{"compound": "Cu2InAlO4", "space_group": "P2/m", "system": "Cl substituting for O (next to 1 Al, 1 Cu and 2 In), 1 in 16", "method": "LDA", "remark": "doubtful: it includes the strain energy of another functional's geometry", "energy of substitution [eV]": 3.96}
{"compound": "InSiTe3", "space_group": "P-31m", "system": "Cu substituting for In, 1 in 6", "method": "LDA", "remark": "doubtful: it includes the strain energy of another functional's geometry", "energy of substitution [eV]": 1.54}
{"compound": "chalcopyrite zinc tin arsenide", "system": "gallium substituting for zinc, 1 out of 8", "method": "AM05", "remark": "doubtful: it includes the strain energy of another functional's geometry", "energy of substitution [eV]": 0.04}
{"compound": "hexagonal gallium sesquisulfide", "space_group": "P6_1", "system": "carbon substituting for sulfur (site 3 of 3), 1 out of 18", "method": "LDA", "remark": "doubtful: it includes the strain energy of another functional's geometry", "energy of substitution [eV]": 5.64}